Task: estimate the DD-PBE0 on HSE06 geometries result for a Ga(In)-N(O) pair in bixbyite In2O3 (charge +3, spin 1, on the In site with 6 O at a mean 2.19 Å, about C1 symmetry, nucleus: In with 6 O at 2.09 to 2.48 Å, 3.36 Å from the atom with the most spin) (remark: the ground state is unsure).
Answer: e²Qq/h of ¹¹⁵In 293 MHz and integrated spin magnetization in the atom's Voronoi volume 0.006 electrons

Q: What does HSE06 give for a Be(Ga)-In(Ga) pair in β-Ga2O3 (charge +1, spin 1, on the Ga site with 4 O at a mean 1.84 Å and the Ga site with 6 O at a mean 2.00 Å, about C1 symmetry, nucleus: In with 6 O at 2.06 to 2.26 Å, part of the defect, 2.26 Å from the atom with the most spin)?
A: The e²Qq/h of ¹¹⁵In is 228 MHz, the EFG asymmetry (V_xx − V_yy)/V_zz is 0.05, the integrated spin magnetization in the atom's Voronoi volume is -0.004 electrons, the N_s↑ − N_s↓ in the atom's PAW sphere is -0.003 electrons, the p-projected spin magnetization within the atom's PAW sphere is -0.004 electrons and the d contribution to the site's PAW-sphere spin magnetisation is 0.001 electrons.

Q: What does PBEsol on HSE06 geometries give for Mg on Zn's site next to W on In's site in InGaZnO4 (P2/m) (Ga and Zn ordered in rows, charge +2, spin 1/2, on the In site with 6 O at a mean 2.19 Å, about C1 symmetry, nucleus: In with 6 O at 2.13 to 2.31 Å, 3.33 Å from the atom with the most spin) (remark: sensitive to the k-mesh)?
A: The e²Qq/h of ¹¹⁵In is 146 MHz and the integrated spin magnetization in the atom's Voronoi volume is 0.006 electrons.

Task: estimate the r2SCAN on HSE06 geometries result for In on Ga's site next to a vacancy of Ga in wurtzite GaN (P63mc) (charge -1, spin 1, about Cs symmetry, nucleus: In with 4 N at 2.04 to 2.19 Å, part of the defect, 4.57 Å from the atom with the most spin).
Answer: e²Qq/h of ¹¹⁵In -223 MHz and integrated spin magnetization in the atom's Voronoi volume 0.001 electrons